Simulation summary

With DFT-PBEsol, we obtain for Co_Sn in cassiterite (SnO2) (neutral charge state with 1 unpaired electron) (remark: sensitive to a small gap between the defect's levels) a minimum principal value of the onsite force-constant tensor Φ_ii of the cobalt atom of 19.0 eV/Å², an on-site force constant of Co along the intermediate principal axis of 23.0 eV/Å² and a largest eigenvalue of the on-site force-constant matrix of Co of 30.0 eV/Å².